Calculated properties

When Zr4InGe7 (space group I-4m2) is calculated with r²SCAN, the abs. cross section per particle volume (small sphere in water, 400–700 nm) is 9.9 μm²/μm³ and the abs. cross section per particle volume (small sphere in water, 700–1350 nm) is 3.4 μm²/μm³.